With DFT-PBEsol, we obtain for a neutral Cu-on-Mn antisite defect (CuMn) in LiCu3MnSe4 (space group P-43m, no. 215) (36-atom supercell) a mean outward relaxation of the nearest neighbours around the defect of 0.078 Å and a maximum host-atom displacement Δr_max of 0.078 Å.

Calculations on a neutral Pd-site vacancy (VPd) (site 2 of 2) in CaYPd6 (space group P-6m2, no. 187) (24-atom supercell) with DFT-r2SCAN yield a mean outward relaxation of the nearest neighbours around the defect of -0.010 Å and a maximum host-atom displacement Δr_max of 0.185 Å.

With DFT-r2SCAN, we obtain for a neutral P vacancy in CoPTe (space group Pmn21) (24-atom cell) a mean outward relaxation of the nearest neighbours around the defect of 0.035 Å and a maximum host-atom displacement Δr_max of 0.321 Å.

Calculations on a neutral Ag vacancy (2-fold site) in Ag3SbF12 (space group P-1) (32-atom cell) with DFT-r2SCAN yield a mean outward relaxation of the nearest neighbours around the defect of 0.331 Å and a maximum host-atom displacement Δr_max of 0.350 Å.

Calculations on a neutral Se-site vacancy (VSe) (site 5 of 7) in Cd4Zn4Se7Te (space group Pm, no. 6) (32-atom supercell) with DFT-HSE06 yield a mean outward relaxation of the nearest neighbours around the defect of -0.244 Å and a maximum host-atom displacement Δr_max of 0.571 Å.

With DFT-r2SCAN, we obtain for a neutral As-on-P antisite (site 2 of 4) in In5GaP4As2 (space group P3m1) (36-atom cell) a mean outward relaxation of the nearest neighbours around the defect of 0.060 Å and a maximum host-atom displacement Δr_max of 0.062 Å.

With DFT-r2SCAN, we obtain for a neutral Hf vacancy (site 7 of 7) in Hf7TaC6N2 (space group Cm) (48-atom cell) a mean outward relaxation of the nearest neighbours around the defect of 0.102 Å and a maximum host-atom displacement Δr_max of 0.111 Å.

With DFT-r2SCAN, we obtain for a neutral N-on-As antisite defect (NAs) (site 1 of 2) in In4NAs2Sb (space group R3m, no. 160) (32-atom supercell) a mean outward relaxation of the nearest neighbours around the defect of -0.337 Å and a maximum host-atom displacement Δr_max of 0.359 Å.

Calculations on a neutral Hf-site vacancy (VHf) in HfZrCSb (space group P63mc, no. 186) (32-atom supercell) with DFT-r2SCAN yield a mean outward relaxation of the nearest neighbours around the defect of 0.146 Å and a maximum host-atom displacement Δr_max of 0.146 Å.

Calculations on a neutral Co-site vacancy (VCo) in Ru2CoNi3Al6 (space group P3m1, no. 156) (48-atom supercell) with DFT-r2SCAN yield a mean outward relaxation of the nearest neighbours around the defect of 0.007 Å and a maximum host-atom displacement Δr_max of 0.064 Å.

With DFT-r2SCAN, we obtain for a neutral Si-on-Mo antisite defect (SiMo) (6-fold site) in Mo10Si5P (space group C2, no. 5) (32-atom supercell) a mean outward relaxation of the nearest neighbours around the defect of -0.043 Å and a maximum host-atom displacement Δr_max of 0.119 Å.

Calculations on a neutral La-site vacancy (VLa) (12-fold site) in La3Pt4Ge4 (space group Immm, no. 71) (33-atom supercell) with DFT-r2SCAN yield a mean outward relaxation of the nearest neighbours around the defect of 0.004 Å and a maximum host-atom displacement Δr_max of 0.044 Å.

Calculations on a neutral Pt-site vacancy (VPt) (next to 4 Mg and 5 Sc) in MgSc3Pt2 (space group Pmc21, no. 26) (24-atom supercell) with DFT-r2SCAN yield a mean outward relaxation of the nearest neighbours around the defect of 0.040 Å and a maximum host-atom displacement Δr_max of 0.219 Å.

Calculations on a neutral Ga vacancy (10-fold site) in BaZn2Ga6 (space group P4/mmm) (36-atom cell) with DFT-PBEsol yield a mean outward relaxation of the nearest neighbours around the defect of -0.090 Å and a maximum host-atom displacement Δr_max of 0.122 Å.

With DFT-r2SCAN, we obtain for a neutral As-site vacancy (VAs) in LaCu4AsP2 (space group P4/nmm, no. 129) (32-atom supercell) a mean outward relaxation of the nearest neighbours around the defect of -0.146 Å and a maximum host-atom displacement Δr_max of 0.192 Å.

With DFT-r2SCAN, we obtain for a neutral Sb-site vacancy (VSb) (site 7 of 7) in In4Ga3Sb7 (space group Imm2, no. 44) (28-atom supercell) a mean outward relaxation of the nearest neighbours around the defect of -0.249 Å and a maximum host-atom displacement Δr_max of 1.043 Å.

Calculations on a neutral Ge-site vacancy (VGe) in CdZnGeO4 (space group I212121, no. 24) (28-atom supercell) with DFT-r2SCAN yield a mean outward relaxation of the nearest neighbours around the defect of 0.219 Å and a maximum host-atom displacement Δr_max of 0.588 Å.

Calculations on a neutral N-site vacancy (VN) (site 2 of 3) in AlB3N3As (space group Pm, no. 6) (32-atom supercell) with DFT-r2SCAN (remark: doubtful: the result may have an error that comes from the set-up or the analysis) yield a mean outward relaxation of the nearest neighbours around the defect of 0.165 Å.

Calculations on a neutral Mn-site vacancy (VMn) (next to 10 Mn and 2 Si) in Mn5Si (space group P-62m, no. 189) (36-atom supercell) with DFT-r2SCAN yield a mean outward relaxation of the nearest neighbours around the defect of -0.029 Å and a maximum host-atom displacement Δr_max of 0.091 Å.

Calculations on a neutral Pd-site vacancy (VPd) (site 1 of 3) in La2Pd4Al3Si (space group P-4m2, no. 115) (30-atom supercell) with DFT-r2SCAN yield a mean outward relaxation of the nearest neighbours around the defect of -0.192 Å and a maximum host-atom displacement Δr_max of 0.225 Å.

With DFT-r2SCAN, we obtain for a neutral Y vacancy in Y2ZnAl (space group P4/mmm) (32-atom cell) a mean outward relaxation of the nearest neighbours around the defect of -0.072 Å and a maximum host-atom displacement Δr_max of 0.491 Å.

With DFT-r2SCAN, we obtain for a neutral Sr-site vacancy (VSr) in SrLaGe4 (space group I-4m2, no. 119) (30-atom supercell) a mean outward relaxation of the nearest neighbours around the defect of -0.063 Å and a maximum host-atom displacement Δr_max of 0.291 Å.

Calculations on a neutral Ga-site vacancy (VGa) (site 4 of 4) in Ga2AlP3 (space group Cm, no. 8) (36-atom supercell) with DFT-r2SCAN yield a mean outward relaxation of the nearest neighbours around the defect of -0.024 Å and a maximum host-atom displacement Δr_max of 0.082 Å.

With DFT-PBEsol, we obtain for a neutral As-on-P antisite defect (AsP) (site 1 of 3) in In7NP3As3 (space group Imm2, no. 44) (28-atom supercell) a mean outward relaxation of the nearest neighbours around the defect of 0.060 Å and a maximum host-atom displacement Δr_max of 0.063 Å.

With DFT-HSE06, we obtain for a neutral S-site vacancy (VS) (next to 1 Mg and 3 Zn) in Mg3Zn3S2Te4 (space group Cm, no. 8) (36-atom supercell) a mean outward relaxation of the nearest neighbours around the defect of -0.104 Å and a maximum host-atom displacement Δr_max of 0.756 Å.

Calculations on a neutral Pd-site vacancy (VPd) (next to 4 As) in Zr3Pd3NiAs4 (space group Pm, no. 6) (33-atom supercell) with DFT-r2SCAN yield a mean outward relaxation of the nearest neighbours around the defect of -0.085 Å and a maximum host-atom displacement Δr_max of 0.125 Å.

Calculations on a neutral Au vacancy in Ni2AuZn (space group P4/mmm) (32-atom cell) with DFT-PBEsol yield a mean outward relaxation of the nearest neighbours around the defect of -0.079 Å and a maximum host-atom displacement Δr_max of 0.086 Å.

With DFT-r2SCAN, we obtain for a neutral Cr-on-Li antisite defect (CrLi) (site 2 of 2) in Li5CrCl8 (space group Cmmm, no. 65) (28-atom supercell) a mean outward relaxation of the nearest neighbours around the defect of -0.043 Å and a maximum host-atom displacement Δr_max of 0.187 Å.

With DFT-r2SCAN, we obtain for a neutral Sc-on-Y antisite defect (ScY) (site 1 of 2) in Y2ScInN4 (space group Pmm2, no. 25) (32-atom supercell) a mean outward relaxation of the nearest neighbours around the defect of -0.072 Å and a maximum host-atom displacement Δr_max of 0.085 Å.

Calculations on a neutral Ga-on-Pt antisite (site 2 of 4) in Hf2Pt9Ga (space group P4/mmm) (24-atom cell) with DFT-r2SCAN yield a mean outward relaxation of the nearest neighbours around the defect of 0.005 Å and a maximum host-atom displacement Δr_max of 0.089 Å.

With DFT-r2SCAN, we obtain for a neutral Nb vacancy in NbPd6Cu (space group P4/mmm) (32-atom cell) a mean outward relaxation of the nearest neighbours around the defect of 0.001 Å and a maximum host-atom displacement Δr_max of 0.026 Å.

With DFT-r2SCAN, we obtain for a neutral Al-site vacancy (VAl) (6-fold site) in Al2S3 (aluminum sulfide) (space group C2/m, no. 12) (60-atom supercell) a mean outward relaxation of the nearest neighbours around the defect of 0.058 Å and a maximum host-atom displacement Δr_max of 0.126 Å.